First-principles data

Compound; Symmetry; Theory; V/N [Å³/atom]
monoclinic Zn3CoO4; No. 6; PBEsol; 11.7